{"compound": "Si: the Si(001) surface with 2 N and 2 H added, structure 241f8e", "method": "PBEsol", "energy from the start [eV]": -2.22}